- ordered In$_{0.25}$Al$_{0.75}$As [P$\bar{4}$3m, no. 215], Si$_\text{i}$, ordered alloy: HSE06 (remark: the guest may have taken a host atom's site) nearest-neighbor Si-As distance (charge state +4) 2.37 Å